Computed values

1. interstitial H in amorphous In2O3 (in cells of 150 atoms), 150-atom sample no. 4: r2SCAN (remark: a learned potential made the glass; not checked against measurements) site-averaged energy over all O sites above the lowest-energy form found, q = +1 0.81 eV, standard deviation of the energy over all O sites, charge +1 0.32 eV